DFT results

Formula	Space group	System	Functional	Remark	Formation enthalpy [eV]
cubic Cu4AuCa	F-43m	neutral Ca on the Au site, 24-atom supercell, elemental reference states	PET-OMAD-S (machine-learned potential)	-	0.84
trigonal InVSbF6	P3	neutral F-site vacancy (2-fold site), 27-atom supercell, elemental reference states	vdW-DF	doubtful: it includes the strain energy of another functional's geometry	3.61
triclinic ordered Sn0.25Si0.25Ge0.5	P1	neutral Sn on the Si site (site 4 of 4), 32-atom supercell, elemental reference states	mBEEF	doubtful: it includes the strain energy of another functional's geometry	0.12
orthorhombic Al3Ga3PSb5	Pmm2	neutral Al-site vacancy (site 3 of 3), 24-atom supercell, elemental reference states	DFT (r2SCAN)	doubtful	2.71
rhombohedral Al2NP	R3m	neutral Al-site vacancy (4-fold site), 52-atom supercell, elemental reference states	rev-vdW-DF2	doubtful	1.80
tetragonal AlInBeSe4	I-4	neutral Be-site vacancy, 56-atom supercell, elemental reference states	PET-MAD-S 1.6 (machine-learned potential)	-	3.32
Cs2NaVO4	P21/m	neutral Cu interstitial, 32-atom cell, from the pure elements	DFT (r2SCAN)	-	3.29
monoclinic LaKGeSe4	P21	neutral La-site vacancy, 28-atom supercell, elemental reference states	hybrid DFT (HSE06)	doubtful: it includes the strain energy of another functional's geometry	8.45
ZrTiV2Si8	P1	neutral N interstitial, 36-atom cell, from the pure elements	PET-OMat-S (machine-learned potential)	-	0.56
trigonal Sn3Mg4Ge3O16	P3m1	neutral Mg-site vacancy (site 2 of 4), 26-atom supercell, elemental reference states	DFT (PBEsol)	-	9.75
tetragonal Pd12ScLa3	P4/mmm	neutral Pd-site vacancy (site 3 of 5), 32-atom supercell, elemental reference states	DFT (PBEsol)	-	1.39
cubic PdFe15	Pm-3m	neutral Fe-site vacancy (site 2 of 4), Fe-rich case, periodic cell with 32 atoms	DFT (PBEsol)	-	2.20
orthorhombic IrNb2HfO8	Cmmm	neutral O self-interstitial, 24-atom supercell, elemental reference states	DFT (r2SCAN)	-	-0.34
trigonal Al3MnSc3Si2	P31m	neutral Si on the Al site, 27-atom supercell, elemental reference states	r²SCAN+rVV10	not the ground state	0.07
cubic CrV6Ge	Pm-3	neutral vanadium on the Cr site, 32-atom supercell, elemental reference states	PET-OMat-S (machine-learned potential)	-	0.08
tetragonal SnGa3Ag12	P4/mmm	neutral Ag on the Ga site (site 1 of 2), 32-atom supercell, elemental reference states	DFT (r2SCAN)	doubtful	-0.24
Ti10CuSb5	C2	neutral Sb vacancy (next to 10 Ti), 32-atom cell, from the pure elements	hybrid DFT (HSE06)	doubtful: it includes the strain energy of another functional's geometry	4.42
trigonal Sn2In4Au3	P-3m1	neutral Sn self-interstitial, 36-atom supercell, elemental reference states	AM05	doubtful: it includes the strain energy of another functional's geometry	1.44
Sn2PtS5Se	-	neutral S vacancy (site 3 of 5) in a sheet, 27-atom cell, from the pure elements	hybrid DFT (HSE06)	-	1.71
trigonal VMo2WTe8	P3m1	neutral Te-site vacancy (site 4 of 8), 36-atom supercell, elemental reference states	MACE-MPA-0 (machine-learned potential)	doubtful: it includes the strain energy of another functional's geometry	1.98
cubic Al16Ru7Ti6	Fm-3m	neutral Al on the Ti site, 29-atom supercell, elemental reference states	DFT (PBEsol)	-	-0.83
SnGe5Te6	Pm	neutral Te vacancy (site 1 of 4), 24-atom cell, from the pure elements	DFT (PBEsol)	-	1.70
hexagonal ZrMg14Ca	P-6m2	neutral Zr on the Mg site (next to 10 Mg and 2 Zr), 32-atom supercell, elemental reference states	DFT (PBEsol)	-	0.48
rhombohedral Al4Pd2RuLa	R-3m	neutral Al on the La site, 32-atom supercell, elemental reference states	DFT (r2SCAN)	-	3.30
orthorhombic AlSr	Cmcm	neutral interstitial C atom, Al-rich case, periodic cell with 32 atoms	PET-MAD-S 1.6 (machine-learned potential)	-	0.86
hexagonal PtCo6Ir	P-6m2	neutral Pt on the Co site (site 1 of 2), 24-atom supercell, elemental reference states	DFT (PBEsol)	-	0.22
orthorhombic Si11C	Pmm2	neutral Si self-interstitial, Si-rich case, periodic cell with 48 atoms	DFT (r2SCAN)	-	1.37
monoclinic Pt8YSr3	Cm	neutral Pt-site vacancy (site 4 of 4), 36-atom supercell, elemental reference states	r²SCAN+SOC	doubtful: it includes the strain energy of another functional's geometry	2.14
monoclinic Zn5CdS5Se	Cm	neutral Se on the S site (site 3 of 5), 36-atom supercell, elemental reference states	WC	doubtful: it includes the strain energy of another functional's geometry	0.42
RhPt	P4/nmm	neutral Pt vacancy, 32-atom cell, Rh-rich	PET-OMat-S (machine-learned potential)	-	1.21
monoclinic InScY2N4	C2/m	neutral Y-site vacancy (site 2 of 2), 32-atom supercell, elemental reference states	hybrid DFT (HSE06)	doubtful: it includes the strain energy of another functional's geometry	9.72
Ge3Sb2SeTe5	Cm	neutral Te vacancy (site 5 of 5), 33-atom cell, from the pure elements	DFT (LDA)	doubtful: it includes the strain energy of another functional's geometry	2.04